Calculated properties

1. diamond (carbon), substitutional Nb atom, charge 0, spin 1/2, about D2d symmetry, nucleus: C with 4 C at 1.54 to 1.56 Å, 2.95 Å from the atom with the most spin, mean of 8 alike: r2SCAN on HSE06 geometries (remark: in a test radical the isotropic part was over 25% off the all-electron value) isotropic HFCC for ¹³C 2.71 MHz, anisotropic ¹³C HFC A<sub>aniso</sub> (A∥ = A<sub>iso</sub> + 2A_aniso) 0.66 MHz